At the r2SCAN ΔSCF level, a Ga atom (neighbours O at 1.82, 1.84, 1.88, 2.01 and 2.28 Å; nearest metal Zn at 2.87 Å) in amorphous InGaZnO4 (undefected host, quenched structure no. 2) (remark: not checked against measurements; a learned potential made the glass) shows a core-electron binding energy shift ΔCEBE of Ga 2p from the Ga mean in the defect-free film of 0.09 eV.

According to r2SCAN ΔSCF, a Ga atom (with a share of the trapped electrons; neighbours O at 1.88, 1.94 and 1.95 Å; nearest metal Ga at 2.41 Å; 3.75 Å from the defect) at interstitial H (charge -1; as a hydroxyl; nearest metals Ga at 2.2 Å, Ga at 2.7 Å, Ga at 3.0 Å, Ga at 3.2 Å and Ga at 3.3 Å) in amorphous Ga2O3 (remark: not checked against measurements; a learned potential made the glass; metals trap two of the electrons, and in HSE06 such forms are almost never as stable as charge +1; includes a lasting rearrangement of the glass; without the cell's charged background, about 0.2 eV higher per unit of positive charge) has a core-electron binding energy shift ΔCEBE of Ga 2p from the Ga mean in the defect-free film of -0.72 eV.

According to PBEsol ΔSCF on r2SCAN geometries, a gallium interstitial in hexagonal GaN (charge +1, atom: Ga with 3 N at 1.90 to 2.10 Å and 6 Ga at 2.25 to 2.71 Å, part of the defect) (remark: such values missed their lab check, which had only other elements) has a Ga 2p core-level binding energy shift from the defect-free crystal of 0.52 eV.

According to HSE06 ΔSCF on r2SCAN geometries, a Ga atom (with a share of the trapped electrons; neighbours O at 1.89, 1.95 and 2.02 Å; nearest metal Zn at 2.52 Å; 1.55 Å from the defect) at an O vacancy (charge 0; the missing O was bonded to 1 Ga and 3 Zn; nearest metals Zn at 1.5 Å, Ga at 1.5 Å, Zn at 2.0 Å, Zn at 2.3 Å and Zn at 3.4 Å) in a-In–Ga–Zn–O with cation ratio In:Ga:Zn = 1:3:6 (remark: not checked against measurements; a learned potential made the glass) has a core-electron binding energy shift ΔCEBE of Ga 2p from the Ga mean in the defect-free film of -0.20 eV.